At the DFT-r2SCAN level, the (061) surface plane of NdCoSi<sub>2</sub> [#63] (treated as non-magnetic) shows a specific surface energy of 1.56 J/m2.
At the DFT-HSE06 level, β-BaMo<sub>2</sub>TeO<sub>9</sub> shows a computed band gap of 4.03 eV.
At the r2SCAN+rVV10 level, ZrOTe [#129] shows a B<sub>0</sub> of 56 GPa.
At the r2SCAN+rVV10 level, CNS<sub>2</sub>F<sub>5</sub> [#2] shows a modulus of elasticity in shear of 6 GPa and a Young's modulus of elasticity of 16 GPa.
According to DFT-HSE06, PbBiO(AsO<sub>4</sub>) [#2] has a computed direct band gap of 4.53 eV and a computed electronic band gap E<sub>g</sub> with SOC included of 4.05 eV.
According to DFT-r2SCAN, the (210) surface plane of florenskyite (TiFeP) has a ΔE_H* (r2SCAN) of -0.832 eV.
According to DFT-r2SCAN, La<sub>2</sub>Pd<sub>5</sub>Ge<sub>2</sub> [#166] has an E<sub>f</sub> of -0.72 eV per atom.
At the DFT-r2SCAN level, L12 YPt<sub>3</sub> shows a modulus of elasticity in shear of 76 GPa and a Young's modulus of elasticity of 200 GPa.
According to r2SCAN+rVV10, NiIrSb<sub>6</sub> [#12] has a ρ<sub>calc</sub> of 8.29 g/cm3, a decomposition energy ΔE<sub>d</sub> (compound minus competing phases) of 36 meV atom⁻¹, a cohesive energy E<sub>c</sub> of 3.89 eV per atom and a DOS at E<sub>F</sub> of 0.39 per eV per atom.
According to DFT-r2SCAN, Zr<sub>2</sub>MnIr<sub>3</sub> [#166] has a maximum on-site magnetic moment of 3.21 μB, a magnetic polarization J of 0.00 T, a magnitude of the spin polarisation of the Fermi-level density of states of 0.00 % and an energy of the lowest non-ferromagnetic order relative to the ferromagnetic state of -39 meV per magnetic atom.
At the DFT-HSE06 level, AgCdInSe<sub>3</sub> [#122] shows a computed direct band gap of 1.05 eV and a computed electronic band gap E<sub>g</sub> with SOC included of 0.98 eV.
According to DFT-r2SCAN, the (021) surface of YNiIn2 [Cmcm] (no spin) has an electron work function of 3.80 eV.
According to DFT-r2SCAN, the (211) surface plane of K<sub>2</sub>HgGeTe<sub>4</sub> [#121] has a specific surface energy of 0.24 J/m2.
According to r2SCAN+rVV10, Hf<sub>4</sub>MnBi<sub>2</sub> [#140] has a net magnetization of 0.00 Bohr magnetons per atom.
According to DFT-r2SCAN, the (11-20) surface plane of LiSrP [#194] has a specific surface energy of 0.78 J/m2.
According to DFT-HSE06, lutetium orthotantalate [#13] has an E<sub>f</sub> of -3.35 eV per atom.
According to DFT-r2SCAN, LiScTe<sub>2</sub> [#164] has a net magnetization of 0.00 Bohr magnetons per atom.
At the a hydrogen-like model (on r2SCAN+rVV10's band mass) level, a H<sub>i</sub> center in Ag<sub>2</sub>HgSiSe<sub>3</sub>S [#8] (remark: a hydrogen-like estimate) shows a HSE06 donor ionization energy of 0.01 eV and a HSE06 depth of the defect's deepest level from the nearer band edge of 0.01 eV.
At the DFT-r2SCAN level, TiAg15 [P4/mmm] shows a computed band gap of 0.00 eV.
At the DFT-r2SCAN level, the (001) surface plane of Zr<sub>4</sub>Zn<sub>2</sub>S [#12] shows a specific surface energy of 1.66 J/m2.
At the DFT-r2SCAN level, BeGa<sub>2</sub>S<sub>4</sub> [#82] shows a ρ<sub>calc</sub> of 3.42 g/cm3, a decomposition energy ΔE<sub>d</sub> (compound minus competing phases) of 6 meV atom⁻¹ and a cohesive energy E<sub>c</sub> of 3.98 eV per atom.
At the DFT-r2SCAN level, a neutral Te vacancy in LaAsTe [Pnma] shows a vacancy-induced change in total magnetic moment of 0.00 μB.
According to DFT-r2SCAN, Zr2Ge3 [Fmmm] has a ρ<sub>calc</sub> of 7.12 g/cm3, a decomposition energy ΔE<sub>d</sub> (compound minus competing phases) of 67 meV atom⁻¹, a cohesive energy E<sub>c</sub> of 5.26 eV per atom and a DOS at E<sub>F</sub> of 0.20 per eV per atom.
According to DFT-r2SCAN, Ba<sub>2</sub>V<sub>5</sub>O<sub>9</sub> [#123] (remark: the magnetic order is undecided) has a maximum on-site magnetic moment of 0.90 μB, a magnetic polarization J of 0.00 T and a magnitude of the spin polarisation of the Fermi-level density of states of 12 %.
According to r2SCAN+rVV10, Cu<sub>2</sub>ZnSiTe<sub>3</sub>S [#8] has a modulus of elasticity in shear of 30 GPa and a Young's modulus of elasticity of 78 GPa.
According to r2SCAN+rVV10, a H<sub>i</sub> center in Y<sub>3</sub>InTe<sub>2</sub> [#71] has a single-atom hydrogen binding energy in the host of 0.10 eV, a volume occupied by a single inserted H atom of 2.3 Å³ and a change in total cell magnetisation on addition of one hydrogen atom of 0.00 μB.
At the the study of doping limits (r2SCAN, against HSE06's band edges) level, Nd<sub>3</sub>Si<sub>2</sub>S<sub>8</sub>Br [#15] shows an n-type doping limit below the conduction band minimum of 0.77 eV and an E<sub>F</sub> − E<sub>V</sub> at the p-type doping limit of 0.72 eV.
According to DFT-r2SCAN, the (011) surface of SmCu6In6 [Immm] has a specific surface energy of 1.04 J/m2.
At the DFT-HSE06 level, BaIn<sub>2</sub>F<sub>8</sub> [#12] shows a computed direct band gap of 6.13 eV.
According to DFT-r2SCAN, ScTi<sub>2</sub>O<sub>5</sub> [#15] has an E<sub>f</sub> of -3.43 eV per atom.
At the DFT-PBEsol level, A15 Mo<sub>3</sub>Ir shows an E<sub>f</sub> of -0.10 eV per atom.
At the DFT-r2SCAN level, the (101) surface plane of YMg<sub>10</sub>Ag<sub>2</sub> [#69] shows a specific surface energy of 0.93 J/m2.